First-principles data

We ran revTPSS on MoCrBi4 (C2) and found that its magnetization M is 0.00 Bohr magnetons per atom.
We ran DFT-PBE on W2MoO9 (Cmmm) (+2.25% biaxial strain in the (001) plane) and found that its average in-plane stress (tensile positive) is 8.985 GPa.